Simulation summary

- Mn5Ru6Ga (space group Cmmm): r²SCAN ΔHf -0.18 eV/atom
- NiRh4Pt3 (space group I4/mmm): r²SCAN ΔHf -0.03 eV/atom
- Ti2SbSe6 (space group C2/m): r2SCAN+rVV10 ΔHf -0.92 eV/atom
- Sr3Rh2O6 (space group R-3c): r²SCAN ΔHf -2.10 eV/atom